First-principles data

* FrInS2 in C2/c: r2SCAN+rVV10 volume 34.5 Å³/atom
* VTa in P4/nmm: DFT-PBEsol density of states within about 0.2 eV of the Fermi level 1.526 states/eV per atom, mean Fermi velocity 4.002 10⁵ m/s, Drude plasma energy (mean over directions) 7.316 eV, Drude plasma energy (in the basal plane) 7.392 eV, Drude plasma energy (along c) 7.163 eV, resistivity times mean free path, ρλ (mean over directions) 4.444 10⁻¹⁶ Ω m²
* RbPbSbCl6 in P312: DFT-HSE06 energy of formation -1.29 eV/atom
* HfGaAl in Pmma: DFT-r2SCAN density of states within about 0.2 eV of the Fermi level 0.394 states/eV per atom
* MnCoP4 in P2/m: DFT-PBEsol energy of formation -0.64 eV/atom
* ordered In0.25Ga0.5Al0.25P in P-42m, +1% equibiaxial strain in (001): DFT-PBEsol lowest optical phonon at the zone centre (negative if imaginary) 79.12 cm⁻¹
* HfPdAgIn in F-43m: DFT-HSE06 (remark: without LO-TO splitting) top optical phonon 144 cm-1
* Bi2SO6 in Ccce: r2SCAN+D3(BJ)-ATM mean electronic relative permittivity 4.796, long-wavelength refractive index (mean over directions) 2.190
* ordered AlP0.4As0.2Sb0.4 in R3m: optB88-vdW volume 24.8 Å³/atom
* W2Nb in Cmcm, +2.4% equibiaxial strain in (100): DFT-HSE06 volume 16.9 Å³/atom
* BeZnGe2As4 in I-4, ε_[110] = +0.5%, uniaxial: SevenNet-l3i5+D3(BJ) (machine-learned potential) lowest optical phonon at the zone centre (negative if imaginary) 70.26 cm⁻¹
* ordered Pb2SnSTe0.5Se1.5 in C2: HSE12 (remark: doubtful: the cell and its end members may not have kept one structure) energy of mixing from Pb2SnSSe2 and Pb2SnSTe2 in the Imm2 structure 6.435 meV/atom
* Na3AlP2 in Ibam: DFT-r2SCAN highest zone-centre vibration of the computed cell 409.2 cm⁻¹
* Co3MgC in Pm-3m, in the unit cell of Co3ZnC: DFT-PBEsol mean distance to the nearest neighbour 1.994 Å, mean distance from the Mg site to its 12 nearest neighbours 2.605 Å
* ScAlSi in I41md: DFT-PBEsol lowest optical phonon at the zone centre (negative if imaginary) 69.16 cm⁻¹
* Cs2RbAsF6 in Fm-3m, ε_[110] = +1.6%, uniaxial: DFT-PBEsol lowest optical phonon at the zone centre (negative if imaginary) -57.28 cm⁻¹
* AsGa2Al2N5 in R3m, in the unit cell of InGa2Al2N5: DFT-r2SCAN (remark: without LO-TO splitting) top optical phonon 750 cm-1
* VGeBi in I4mm: PET-OMAD-S (machine-learned potential) lowest optical phonon at the zone centre (negative if imaginary) 75.97 cm⁻¹
* BaMgPH in P63mc: DFT-PBEsol (remark: without LO-TO splitting) top optical phonon 1137 cm-1
* ordered Mo0.25W0.75 in Immm, -1% equibiaxial strain in (010): HSEsol volume 15.3 Å³/atom
* GeSi4 in I-4m2, at 1.5 GPa: DFT-HSE06 (remark: without LO-TO splitting) top optical phonon 519 cm-1
* ScRhCu2 in P4/mmm: DFT-PBEsol bulk modulus 156 GPa
* zinc blende AlN: DFT-r2SCAN mean lattice thermal conductivity at 300 K 302.4 W/(m K), mean lattice thermal conductivity at 300 K with a single isotope of each element 303.0 W/(m K); vs measured: AlN (P63mc): thermal conductivity = 180 W/(m K) (substrate ceramic)
* PbMg2ZnSe4 in Pm: BEEF-vdW mean electron mass 0.27 m_e
* MgSc2Se4 in I-42m: DFT-PBEsol (remark: without LO-TO splitting) top optical phonon 297 cm-1
* SrAuZn2Sn in Imm2: N12 volume 22.0 Å³/atom
* AlNbO4 in I-4m2, +2% biaxial strain in the (001) plane, other dimensions held: M08-HX theoretical band gap 6.21 eV
* Cd2Zn4S3Se3 in P3m1: DD-RSH-CAM theoretical band gap 2.22 eV
* Ir4Sb3AsSe4 in R3: N12 volume 19.0 Å³/atom
* SrNiSi in P4/nmm: DFT-PBEsol phonon-limited resistivity at 300 K 23.3 μΩ cm
* CaPtH2 in R-3m: RPA@r2SCAN energy of formation -0.56 eV/atom
* LuZr3In2 in P-3m1, in the unit cell of HfZr3In2: DFT-HSE06 density of states within about 0.2 eV of the Fermi level 0.646 states/eV per atom